At the HSE06 ΔSCF on r²SCAN+rVV10 geometries level, an F atom (in F5W; bonded to W, and to Hf of the surface; F-W 2.11 Å, F-surface Hf 2.09 Å) of the adsorbed product of the step O-H* + WF6 → O-WF5* + HF on hydroxylated monoclinic HfO2(-111), with 2.3 terminal OH and 2.3 bridging OH per nm² (coverage 0.76 per nm²) (remark: its lab check passed, but had no case like this; the product may have lower forms) shows a F 1s core-level binding energy (CLBE, from the surface's pre-adsorption vacuum level, aligned to one measured peak) of 690.27 eV. According to r²SCAN ΔSCF on r²SCAN+rVV10 geometries, an F atom (bonded to Si of the surface) of reacted MoF6 (split into F5Mo (on N) and F (on Si)) on amorphous Si3N4 with 4.3 NH2 and 4.3 NH per nm² (coverage 0.86 per nm²) (remark: its lab check passed, but had no case like this; one small patch, and a learned potential made the glass; the surface is metastable, as it has a lower form; other products may be lower) has a F 1s core-level binding energy (CLBE, from the surface's pre-adsorption vacuum level, aligned to one measured peak) of 690.24 eV. At the r²SCAN ΔSCF on r²SCAN+rVV10 geometries level, a surface F atom (bonded to B of the adsorbate; 0.5 Å above the adsorbate-free surface's top heavy atom) beside reacted BCl3 (split into BCl2F (with F from the slab, with no bond to the surface) and Cl (on Si)) on Si(100)-(2×1), with one F on each dimer atom (coverage 0.85 per nm²) (remark: its lab check passed, but had no case like this; other products may be lower) shows a F 1s core-level binding energy (CLBE, from the surface's pre-adsorption vacuum level, aligned to one measured peak) of 692.97 eV. According to PBEsol ΔSCF on r²SCAN+rVV10 geometries, an F atom (bonded to Mo, and to 2 Ti of the surface) of intact adsorbed MoF6 on clean C54-TiSi2(001) (coverage 0.64 × 10¹⁴ cm⁻²) (remark: its lab check passed, but had no case like this; the thin slab distorts; the surface is metastable, as it has a lower form; partly dissociated, with a bond stretched by over 18%; at best metastable, as a reacted form is lower; a bond of the surface opens) has a F 1s binding energy (referenced to the Fermi level, calibrated to one measured line) of 685.38 eV.